Computed values

ZrV4Mo5 in P4/mmm by r²SCAN -> colour parameter L* 82, colour parameter a* -1, b* 4, C*ab 4
MnCo3 in Fm-3m by r²SCAN -> colour parameter L* 83, colour parameter a* 2, b* 5, C*ab 5
Fe5Pt4 in I4/mmm, No. 139 by r²SCAN -> colour parameter L* 82, colour parameter a* 1, b* 2, C*ab 2
MgPd2Zn2 in P4/mbm, No. 127 by r²SCAN -> colour parameter L* 80, colour parameter a* -2, b* 2, C*ab 3
SrNi2P2 in P4/nmm, No. 129 by r²SCAN -> colour parameter L* 71, colour parameter a* 5, b* 14, C*ab 15
MoFe3 in Fm-3m, No. 225 by r²SCAN -> colour parameter L* 80, colour parameter a* 0.00, b* 2, C*ab 2
Sc2PtCu in Fm-3m, No. 225 by r²SCAN -> colour parameter L* 67, colour parameter a* 5, b* 19, C*ab 19
AgAu4Zn3 in P4/mmm, No. 123 by r²SCAN -> colour parameter L* 89, colour parameter a* 3, b* 6, C*ab 7
VRh4Zn3 in Pmmm by r²SCAN -> colour parameter L* 82, colour parameter a* 0.00, b* 2, C*ab 2
Cu2GeS3 in P31m, No. 157 by r²SCAN -> colour parameter L* 64, colour parameter a* -3, b* 3, C*ab 4
Ni2Pd4As3 in Amm2, No. 38 by r²SCAN -> colour parameter L* 77, colour parameter a* 1, b* 4, C*ab 4
MnP-type PdGe in Pnma by r²SCAN -> colour parameter L* 79, colour parameter a* -2, b* 1, C*ab 2